Calculated properties

With DFT-r2SCAN, we obtain for rhombohedral Hf1 Mo1 Nb4 Ti2 (01-18) (space group R-3m, no. 166) a γ_surf of 2.15 J/m².

With DFT-r2SCAN, we obtain for cubic Al4 B4 Be3 Mg1 (space group P-43m, no. 215) (no spin) a mass per unit volume of 2.53 g/cm3 and a cohesive energy per atom of 4.32 eV per atom.